DFT results

TaTl₃S₄ in I4̄3m, No. 217 by DD-RSH-CAM with spin-orbit coupling → calculated energy gap 3.13 eV [experiment: optical gap = 2.6 eV (optical transmittance edge)]
Co₁₂GdB₆ in R3̄m, No. 166 by DFT-r2SCAN → compression modulus 217 GPa
RuLaCa₂O₆ in Pc, No. 7 by DFT-r2SCAN → V/N 13.2 A^3/atom
SrCaGa4O8 in P21 by r2SCAN, of the electrons alone, at long wavelengths → linear birefringence 0.040, index of refraction (n) 1.795
CrYB₄ in Pbam, No. 55 by DFT-r2SCAN → shear modulus of elasticity 211 GPa, Young modulus 471 GPa
La₃Sb₅O₁₂ in I4̄3m, No. 217, temperature: 300, grain: 20 by Boltzmann equation in r2SCAN → isotropic average of the lattice thermal conductivity tensor at room temperature (Boltzmann transport, r2SCAN meta-GGA) 1.69 W/m-K, lowest directional κL at room temperature (r2SCAN, phonon BTE) 1.69 W/m-K, anisotropy factor κ_lat(max)/κ_lat(min) at room temperature from the BTE with the r2SCAN meta-GGA 1.00, mean relative phonon linewidth at room temperature (BTE, r2SCAN) 5.09 %, r2SCAN BTE coherent share of κ_lat at room temperature 29.57 %, isotropically averaged lattice contribution to the thermal conductivity for a crystallite size of 20 nm at room temperature (DFT, r2SCAN) 0.892 W/m-K
PbNd3O6 in R-3 by DFT-r2SCAN → aa component of the lattice thermal conductivity tensor at room temperature (BTE with r2SCAN force constants) 4.09 W/m-K, lattice thermal conductivity along the b axis at room temperature (BTE, r2SCAN) 4.09 W/m-K, c-axis κ_lat at room temperature from first-principles Boltzmann transport (r²SCAN) 4.33 W/m-K, thermal-conductivity-weighted median phonon mean free path at room temperature from r2SCAN BTE calculations 74.1 nm, isotropic average of the lattice thermal conductivity tensor at room temperature without isotopic disorder (phonon Boltzmann equation, r2SCAN meta-GGA) 4.19 W/m-K, τ_4ph⁻¹/τ_tot⁻¹ for heat-carrying modes (r2SCAN-BTE, T = 300 K) 7.6 %
Pd₂₁Mn₁₁ in P4/mmm, No. 123 by DFT-r2SCAN → fraction of the positive contribution to thermal expansion canceled by modes with negative Grüneisen parameters at room temperature (r2SCAN) 0.00 %, direction-averaged CLTE at room temperature (full QHA with r2SCAN) 14.6 10⁻⁶/K
InAu₃Ag₆ in P2₁/m, No. 11 by r2SCAN, from the Fermi surface → ⟨ħω_p⟩ 6.39 eV
NbMnLaSrO₆ in Pc, No. 7 by DFT-r2SCAN → theoretical density 5.93 g/cm3, energy relative to competing phases -19 meV atom⁻¹, cohesive energy 6.35 eV atom⁻¹
InTi₃N (310) surface in Pm3̄m, No. 221 by DFT-r2SCAN → surface energy 1.95 J/m^2
AlSr₂SbO₆ in Fm3̄m, No. 225 by r2SCAN with independent particles and HSE06's gap, where absorption reaches 1 per μm (remark: 0.82 eV above the gap) → threshold energy hν for an absorption coefficient of 1 per micron 5.06 eV